Compound, Symmetry, Functional, Mean distance from Pb to its 15 nearest neighbours [Å]
Mo₂PbSn₃, "Fmm2, no. 42", r2SCAN meta-GGA, 3.318
Co₂PbSn₃, "Fmm2, no. 42", r2SCAN meta-GGA, 3.181